Si at the As position next to a Ga vacancy in zinc-blende AsGa (F-43m, cubic) (charge -1, spin 1/2, about Cs symmetry, nucleus: As with 3 Ga at 2.46 Å, with the most spin) was studied in DD-PBE0 on HSE06 geometries (remark: this charge is never the stable one), where its quadrupole coupling eQVzz/h of ⁷⁵As equals 105 MHz and its net spin on the atom (in its Voronoi cell) equals 0.512 electrons.